DFT results

According to r2SCAN meta-GGA, Y3Ni2Ge7 (Cmmm) has a Drude plasma frequency of 3.99 eV, a square root of the mean-square Fermi velocity of 6.38 ×10⁵ m/s, a resistivity–mean free path product (ρλ) of 20.9 ×10⁻¹⁶ Ω m², a minimum plasma energy ħω_p of 2.86 eV, a maximum Drude plasma frequency of 4.95 eV and a figure of merit ρλ along the optimal transport axis of 14.0 ×10⁻¹⁶ Ω m².
According to r2SCAN meta-GGA, Y2ZrIr3 (#194) has a Drude plasma frequency of 2.87 eV, a square root of the mean-square Fermi velocity of 3.48 ×10⁵ m/s, a resistivity–mean free path product (ρλ) of 24.1 ×10⁻¹⁶ Ω m², a minimum plasma energy ħω_p of 2.15 eV, a maximum Drude plasma frequency of 3.93 eV and a figure of merit ρλ along the optimal transport axis of 16.7 ×10⁻¹⁶ Ω m².
At the r2SCAN meta-GGA level, VPd2Pt8 (#12) shows a Drude plasma frequency of 3.23 eV, a square root of the mean-square Fermi velocity of 2.22 ×10⁵ m/s, a resistivity–mean free path product (ρλ) of 12.1 ×10⁻¹⁶ Ω m², a minimum plasma energy ħω_p of 2.98 eV, a maximum Drude plasma frequency of 3.41 eV and a figure of merit ρλ along the optimal transport axis of 10.7 ×10⁻¹⁶ Ω m².
According to r2SCAN meta-GGA, Ni8Rh6Zn (#2) has a Drude plasma frequency of 3.49 eV, a square root of the mean-square Fermi velocity of 2.40 ×10⁵ m/s, a resistivity–mean free path product (ρλ) of 12.5 ×10⁻¹⁶ Ω m², a minimum plasma energy ħω_p of 3.09 eV, a maximum Drude plasma frequency of 3.93 eV and a figure of merit ρλ along the optimal transport axis of 11.9 ×10⁻¹⁶ Ω m².